Computed values

compound & space group & case & method & remark & result \\
\hline
tungsten hemicarbide (W2C) & P-31m & vacancy-mediated migration of lithium, occupying the W lattice site, associated with a missing W atom & PBEsol on r2SCAN geometries & the same calculation in r2SCAN missed its lab check & activation energy for diffusion with a frozen-in vacancy concentration 3.00 eV \\
monoclinic HfO2 & P21/c & Ba on Hf's site next to a vacancy of O, charge -3, spin 1/2, on the O site with 3 Hf at a mean 2.08 Å, about C1 symmetry, nucleus: Hf with 6 O at 2.15 to 2.41 Å, with the most spin & HSE06 & hardly checked against measurements for such a metal; the orbital term is left out, and may be large; the isotropic part lacks core polarization & isotropic component of the ¹⁷⁷Hf hyperfine tensor 137 MHz; dipolar ¹⁷⁷Hf hyperfine coupling constant T (A∥ = a_iso + 2T) -9.54 MHz \\
amorphous In-Ga-Zn oxide (In:Ga:Zn = 4:1:1) & - & In atom (bonded to 5 O; to 6 O without the defect; 2.17 Å from the defect) at an O vacancy (charge 0; the missing O was bonded to 4 In; nearest metals In at 1.8 Å, In at 2.1 Å, In at 2.2 Å, In at 2.8 Å and In at 3.5 Å) & HSE06 on r2SCAN geometries & such values missed their lab check, which had only other elements; a learned potential made the glass; includes a lasting rearrangement of the glass; the sign means little, as η is near 1 & C_Q(¹¹⁵In) -153 MHz \\
initially unpassivated ruthenium (10-10) surface with sulfur adsorbed to an areal density of 17.4 atoms/nm² & - & 0.92 nm² surface cell & r2SCAN+rVV10 & a rebuilt layer, which a real surface needn't reach; from a provisional projection; r2SCAN+rVV10's magnetism here may be an artefact & mean Ru–Ru back-bond ICOHP before modification (intact bonds, lifted surface Ru bonded to 4 added S) -1.53 eV; bond-averaged ICOHP of the back bonds to Ru left intact by the modification (modified surface, outwardly displaced surface Ru bound to 4 added S) -0.72 eV \\
gas-phase protolysis Co(EtCp)2 + HI → Co(EtCp)I + EtCpH & - & EtCpH: 1-ethylcyclopentadiene & transition-state theory with Eckart tunneling on PW6B95-D3(BJ)//ωB97X-D3(BJ) & the same calculation in ωB97M-V missed its lab check on rates; needs a change of spin, so may be far slower & common logarithm of the quartet-path rate coefficient (cm³ molec⁻¹ s⁻¹) in the high-pressure limit (HPL) at 100 °C -22.1; common logarithm of the quartet-path rate coefficient (cm³ molec⁻¹ s⁻¹) in the high-pressure limit (HPL) at 200 °C -20.2; common logarithm of the quartet-path rate coefficient (cm³ molec⁻¹ s⁻¹) in the high-pressure limit (HPL) at 300 °C -19.0; common logarithm of the quartet-path rate coefficient (cm³ molec⁻¹ s⁻¹) in the high-pressure limit (HPL) at 400 °C -18.1 \\
reaction Si3H8* → SiH3SiH2* + SiH3* on Ru/Si-terminated CsCl-type RuSi(110) precovered with 7.2 Cl per nm² & - & surface cell area 0.97 nm² & rev-vdW-DF2 & this method missed its lab check on clean surfaces' barriers; the surface itself rearranges; an adsorbate has partly split; the layer rearranges into a higher form than its reference, and a lower one may exist; only an estimate, as no saddle converged & activation energy of the reverse reaction from the separately adsorbed products 0.69 eV \\
first transition state in the aqueous cleavage of the Sn-O bond of SnF3-OSi(OH)3 (a cluster model of a silicate of Sn) by HCl & - & 3 further explicit waters, etchant at 1 mol/L, its parts already together, a path on which the metal first binds the new group; at this point: Sn-Cl forms & B3LYP-D4/C-PCM & - & Sn–O distance to the leaving group 1.978 Å; absolute value of the imaginary frequency 104 1/cm; r(Sn–Cl, forming) 2.987 Å; angle θ between the incipient bond and the bond to the leaving group (LG) 86 deg \\
amorphous InGaZnO4 with 6.9 OH per nm² & - & band of the symmetric C-H stretch of CH3 bonded to Si (the lower in wavenumber of 2 such; one mode per cell) at the reacting site after the step O-H* + O-SiMe2(NMe2)* → (O)2SiMe2* + HNMe2 (earlier: SiMe2(NMe2)2 binds at O-H and loses NMe2 as HNMe2), 1.2 nm² cell & r2SCAN+rVV10 & such values missed their lab check in r2SCAN+rVV10; one small patch, and a learned potential made the glass; the product may have lower forms & band position (harmonic approximation) 2977 1/cm; 0→1 transition wavenumber (Morse oscillator estimate) 2849 1/cm; harmonic frequency with H replaced by D 2138 1/cm \\
the aqueous oxidation of the Ge-Si bond of Ge(OH)3-SiH3 (a cluster model of SiGe) by H2O2 with NH3 & - & 3 further explicit waters, etchant at 1 mol/L, its parts already together, multistep oxidation & r2SCAN-D4/SMD//B3LYP-D4 & this method missed its lab check & relative Gibbs energy of the pre-reactive complex (25 °C, separated reactants as zero) 12.2 kJ mol⁻¹; G_rel of the 1st TS (forming Si–O bond, 25 °C, zero at separated reactants) 32.5 kJ mol⁻¹; G(INT1) − G(separated reactants) at 25 °C with the bond intact 14.6 kJ mol⁻¹; G(INT2) − G(separated reactants) at 25 °C (bond cleaved, no new bond in its place) -25.1 kJ mol⁻¹; Gibbs energy of the third transition state relative to the separated reactants (Ge-O forms, O-O breaks and 2 H transfers, 25 °C) -5.0 kJ/mol; G(product complex) − G(separated reactants) at 25 °C -433.7 kJ mol⁻¹ \\
quartz (silicon(IV) oxide) & P3221 & fluorine on the oxygen site neighboring carbon on the oxygen site (F(O)–C(O)), total magnetic moment 0 μB for q = +3 and 1 μB for q = +2 & HISS & one charge is never the lowest (negative U); the pair isn't bound at some charges; an unsure charge correction; such values missed their lab check & reorganization energy in charge state +3, from the optimized geometry of charge state +2 1.68 eV; SHR in charge state +3, from the geometry of charge state +2 27; energy of the effective phonon mode at charge +3, 1D configuration coordinate for the +3/+2 transition 55 meV; reorganization energy in charge state +2, from the optimized geometry of charge state +3 1.68 eV; SHR in charge state +2, from the geometry of charge state +3 27; energy of the effective phonon mode at charge +2, 1D configuration coordinate for the +3/+2 transition 55 meV \\
La,Nb co-doped antipolar orthorhombic Pbca HfO2 with 6.25% La and 6.25% Nb on the cation sites & - & film constrained in plane to the (001) net of the polar phase, biaxially strained by +2%, own lowest-energy orientation, alloy modeled by one Hf28La2Nb2O64 SQS & HSE06 on r2SCAN+rVV10 geometries & not checked against measurements & calculated Eg (counting any defect levels) 4.40 eV \\
ordered PbZr0.5Ti0.5O3 & R3m & iridium on the titanium site (Ir(Ti)) & r2SCAN & - & minimum Ir–O interatomic distance in charge state +5 1.88 Å; Ir off-site displacement, q = +5 0.15 Å; minimum Ir–O interatomic distance in charge state +3 1.89 Å; Ir off-site displacement, q = +3 0.10 Å; minimum Ir–O interatomic distance in charge state +2 1.91 Å; Ir off-site displacement, q = +2 0.06 Å \\
O-decorated Σ7(321)/[-111] STGB in fcc-Ir & - & solute in place of Ir, solute density per area 3.62 nm⁻² & PBEsol + Landauer transport & the same calculation in r2SCAN missed its lab check on pure metals' clean boundaries; may not be converged & solute contribution to the specific grain boundary resistance 0.078 fΩ m²; resistance-area product 0.802 fΩ m²; mean reflection coefficient for electrons 61.8 %; G/A (Landauer) 0.7707 ×10¹⁵ S/m² \\
adsorbed Si2H6 on clean In0.5Ga0.5As(110) & - & intact molecule, surface coverage 0.69 nm^-2 & r2SCAN+rVV10 & this method missed its lab check; the alloy is an ordered stand-in & binding energy to the surface (negative if bound) -0.60 eV \\
molybdenum hemicarbide (Mo2C) & Pbcn & vacancy-mediated migration of yttrium, Mo-site substitution plus Mo vacancy, a < c < b cell convention & r2SCAN & not checked against measurements & Eb(solute–vacancy), with Eb > 0 for attraction 1.16 eV \\
monoclinic zirconium(IV) oxide & - & nitrogen on the oxygen site neighboring germanium on the zirconium site (N(O)–Ge(Zr)), charge +4, at a 3-fold site of O, C1 symmetry, local vibrational mode: the highest of 2, mainly a stretch of O-N & r2SCAN & its lab check passed, but had no case like this & ν_harm(¹⁵N) − ν_harm(¹⁴N) for isotopic substitution of the defect N -23.7 1/cm; ¹⁶O → ¹⁸O isotope shift of the harmonic frequency for an O atom 1.29 Å from the defect N atom -27.5 1/cm \\
a-Ga-Zn-O (cation ratio Ga:Zn = 1:1) & - & O atom (bonded to 2 Ga and 2 Zn; to 2 Ga and 1 Zn without the defect; 3.15 Å from the defect) at an O vacancy holding two H (charge +2; as one H on metal and a hydroxyl; the missing O was bonded to 2 Ga and 1 Zn; nearest metals Ga at 1.9 Å, Ga at 1.9 Å, Ga at 3.5 Å, Zn at 3.8 Å and Ga at 3.8 Å) & HSE06 on r2SCAN geometries & such values missed their lab check; a learned potential made the glass; includes a lasting rearrangement of the glass & ¹⁷O quadrupole coupling C_Q (eQV_zz/h) 4.71 MHz \\
In2O3 (Ia-3) with Bi on 1.56% of the In sites (4.8×10²⁰ cm⁻³) & - & periodic array of neutral dopants, site beside 6 O, at the undoped r2SCAN lattice, site symmetry -3, no spin-orbit coupling & r2SCAN & not checked against measurements & calculated undoped host band gap 1.647 eV \\
normal spinel magnesium aluminium oxide & - & lead on the aluminum site (Pb(Al)) & r2SCAN & - & unpaired electron count at charge +1 0.0; unpaired electron count at charge 0 1; unpaired electron count at charge -1 0.0; m_loc(Pb), q = 0, PAW-sphere projection 0.28 μ_B \\
gaseous MoO2Cl(NEtMe) & - & name: chloro(ethylmethylamido)dioxomolybdenum & G0W0@ωB97X-D3(BJ)//ωB97X-D3(BJ) & not checked against measurements & ionization energy of occupied level 13, counted from the highest, degenerate levels grouped 14.8 eV; ionization energy of occupied level 14, counted from the highest, degenerate levels grouped 16.0 eV; ionization energy of occupied level 15, counted from the highest, degenerate levels grouped 16.8 eV; ionization energy of occupied level 16, counted from the highest, degenerate levels grouped 17.2 eV; ionization energy of occupied level 17, counted from the highest, degenerate levels grouped 20.3 eV; ionization energy of occupied level 18, counted from the highest, degenerate levels grouped 22.6 eV \\
near-interface arsenic vacancy in the HfO2/In-terminated InAs(001) stack & - & 1.9 Å into the InAs from interface 1, the upper cation-terminated (001) face of InAs against HfO2, at a site bonded to 4 In, Fermi level at the VBM of InAs, against grey As & r2SCAN & one site in one model; not converged with the cell's size; not checked against measurements & formation energy of the +1 charge state 2.27 eV \\
gas-phase dissociative ionization e⁻ + Y(OH)(OEt)2 → Y(OEt)2⁺ + OH + 2 e⁻ & - & - & ωB97M-V//ωB97X-D3(BJ) & not checked against measurements & minimum energy thermochemically required for the reaction at 0 K 10.65 eV \\
second intermediate in the aqueous cleavage of the Si-As bond of SiH2(OH)-AsH2 (a cluster model of arsenic-doped silicon) by acid hydrolysis with H3O⁺ & - & 3 further explicit waters, etchant at 1 mol/L, associative path; at this point: adduct & B3LYP-D4/C-PCM & - & Si–As distance to the leaving group 2.686 Å \\
an extra Mo atom in amorphous SiOₓ with x = 1.75 & - & mean over cells' lowest sites & r2SCAN+rVV10 on r2SCAN geometries & not checked against measurements; the glass is a bond-switching model; inside a band & (+3/+2) charge transition level above the VBM -1.14 eV \\